Calculated properties

* TiVB [Cmcm]: r2SCAN g(E_F) 0.75 per eV per atom
* Hf3CuAu2Zn3 [P-62m]: r2SCAN Hf 5d partial density of states at the Fermi level per eV per Hf atom 0.52, Cu 3d partial density of states at the Fermi level per eV per Cu atom 0.045, Au 5d partial density of states at the Fermi level per eV per Au atom 0.068, Zn 3d partial density of states at the Fermi level per eV per Zn atom 0.007
* Ba4Ge2Bi5 [P2/m]: r²SCAN+rVV10 density of states at the Fermi level with spin-orbit coupling 0.37 per eV per atom
* ZrIn2 [Cmmm]: r2SCAN (remark: metallic, and in good metals electrons carry most of the heat) K/μ 1.82, longitudinal sound velocity 4.42 km s⁻¹, S-wave velocity V_S 2.49 km s⁻¹, Debye sound velocity v_D 2.77 km s⁻¹, Debye temperature 293 K, minimum lattice thermal conductivity 0.66 W/m·K